First-principles data

- MoBr adsorbed on Si-terminated Mo3Si(110) precovered with 8.9 O per nm², 1.35 nm² cell: rev-vdW-DF2 (remark: the surface itself rearranges; the layer rearranges into a lower form than its reference) minimum adsorbate–surface Mo–Si distance 2.37 Å, minimum Mo(ads)-Mo(surf) bond distance 2.77 Å, adsorbate Mo–Br bond length 2.39 Å
- Mo(CH3C(CH2)(CH3)N)((CH3)3CN) adsorbed on Mo/Si-terminated tetragonal MoSi2(110): rev-vdW-DF2 minimum adsorbate–surface Mo–Si distance 2.37 Å, minimum Mo(ads)-Mo(surf) bond distance 2.80 Å, minimum adsorbate–surface C–Si distance 1.95 Å, minimum adsorbate–surface N–Mo distance 2.01 Å, max. C-C bond length (adsorbate) 1.56 Å, longest intra-adsorbate Mo-N bond length 2.00 Å